Computed values

ordered MgTe<sub>0.25</sub>Se<sub>0.75</sub> (space group Pm-3m, cubic) by HSE06 → calculated bandgap 2.0 eV
Sn<sub>3</sub>S<sub>2</sub>Se<sub>4</sub> (space group Cm, monoclinic) by PET-OMat-S+D3(BJ) (machine-learned potential) → Hill shear modulus 18.39 GPa, Young's modulus E in the Hill approximation 46.81 GPa, Voigt-Reuss-Hill Poisson ratio ν<sub>VRH</sub> 0.273
ZrMo (space group P4/nmm, tetragonal) by vdW-DF-cx → near-Fermi-level density of states (DOS, window half-width ≈ 0.2 eV) 0.996 states/eV per atom
Ag<sub>3</sub>SiF<sub>7</sub> (space group Cm, monoclinic), +4.5% biaxial strain in the (100) plane by DD-r²SCANH+SOC → calculated smallest valence-to-conduction band gap at the same k-point 5.544 eV
ordered Al<sub>0.5</sub>In<sub>0.5</sub>O (space group I4mm, tetragonal), +2% uniaxial strain along [110] by PBEsol → calculated smallest valence-to-conduction band gap at the same k-point 2.179 eV
Ag2Ga2Te3S (space group C2) by GW (G0W0@r²SCAN) → calculated bandgap 1.4 eV
GaAl2N2P (space group Cm) by MS1 → near-Fermi-level density of states (DOS, window half-width ≈ 0.4 eV) 0.063 states/eV per atom
BaAu<sub>5</sub> (space group F-43m, cubic) by HSE06 → calculated bandgap 0.0 eV [experimental value: BaAu5 (P6/mmm): band gap 0 eV (a metal, no gap)]